1. I41/amd YSi2(001)/Fm-3m PbTe(100): r2SCAN+rVV10 shortest interfacial contact distance 2.91 Å, interface dipole (ID) 0.295 eV
2. Fm-3m Cu(111) on P63/mmc SrCuAs(0001): r2SCAN+rVV10 shortest interfacial contact distance 3.02 Å, interface dipole (ID) 2.82 eV
3. P63/mmc Mg(10-11)/R-3m CaGa2As2(10-14): r2SCAN+rVV10 shortest interfacial contact distance 2.67 Å, interface dipole (ID) 0.316 eV
4. Fm-3m Cu(111)/R-3m Sb2Te3(0001): r2SCAN+rVV10 shortest interfacial contact distance 2.68 Å, interface dipole (ID) 0.744 eV
5. P63/mmc NbSe2(0001)/P-3m1 CaZn2As2(0001): r2SCAN+rVV10 shortest interfacial contact distance 2.68 Å, interface dipole (ID) 1.15 eV
6. Im-3m Mo(111) on I4/mmm Dy2O2Te(103): r2SCAN+rVV10 shortest interfacial contact distance 2.00 Å, interface dipole (ID) 0.823 eV
7. Fm-3m NbN(100)/P3121 B2O3(01-11): r2SCAN+rVV10 shortest interfacial contact distance 2.06 Å, interface dipole (ID) -0.682 eV
8. P63/mmc Ti3Al(0001)/P-3m1 CaCd2P2(0001): r2SCAN+rVV10 shortest interfacial contact distance 2.42 Å, interface dipole (ID) 1.14 eV
9. Fm-3m InTe(100) on F-43m AlAs(110): r2SCAN+rVV10 shortest interfacial contact distance 2.61 Å, interface dipole (ID) -0.332 eV
10. P4/mmm Ba2Nb5O9(001) on Cmcm SnSe(010): r2SCAN+rVV10 shortest interfacial contact distance 2.80 Å, interface dipole (ID) -0.341 eV
11. P63/mmc MoTe2(0001)/Fd-3m Si(111): r2SCAN+rVV10 shortest interfacial contact distance 2.82 Å
12. P63/mmc Mg(10-11)/R-3m RbTmS2(10-14): r2SCAN+rVV10 shortest interfacial contact distance 2.51 Å, interface dipole (ID) 1.48 eV
13. Fm-3m Fe3Al(111)/Fm-3m SrF2(111): r2SCAN+rVV10 shortest interfacial contact distance 2.01 Å, interface dipole (ID) 1.23 eV
14. I41/amd Mo2N(101) on P63mc GaN(11-20): r2SCAN+rVV10 shortest interfacial contact distance 1.92 Å, interface dipole (ID) -0.869 eV
15. Pnma Pt3Ge2(101) on Pnnm FeAs2(010): r2SCAN+rVV10 shortest interfacial contact distance 2.33 Å, interface dipole (ID) -0.0749 eV
16. Fm-3m Pt(100) on Pa-3 MgSe2(100): r2SCAN+rVV10 shortest interfacial contact distance 2.39 Å, interface dipole (ID) 0.530 eV
17. P63/mmc Ta2AlC(0001)/I-42d MgSiAs2(110): r2SCAN+rVV10 shortest interfacial contact distance 2.49 Å, interface dipole (ID) 0.946 eV
18. R-3m PtCoO2(0001) on Pnma CaZrO3(010): r2SCAN+rVV10 shortest interfacial contact distance 2.05 Å, interface dipole (ID) 1.18 eV
19. R-3m PdCoO2(0001)/P63/mmc Sc2O2S(0001), lattice match 2: r2SCAN+rVV10 shortest interfacial contact distance 2.06 Å, interface dipole (ID) 0.570 eV
20. Im-3m K(110) on P63/mmc MoS2(0001): r2SCAN+rVV10 shortest interfacial contact distance 3.05 Å, interface dipole (ID) -2.29 eV
21. P3121 GeO2(10-10) on Pnma NdBO3(011): r2SCAN+rVV10 shortest interfacial contact distance 1.84 Å
22. Fm-3m Cu(111)/F-43m BeSe(111)A, lattice match 3: r2SCAN+rVV10 shortest interfacial contact distance 2.35 Å, interface dipole (ID) 1.18 eV
23. Pm-3m PrMg(110) on Amm2 KNbO3(010): r2SCAN+rVV10 shortest interfacial contact distance 2.09 Å, interface dipole (ID) -0.636 eV
24. P6222 CrSi2(10-10)/Fm-3m KCl(100), lattice match 2: r2SCAN+rVV10 shortest interfacial contact distance 2.34 Å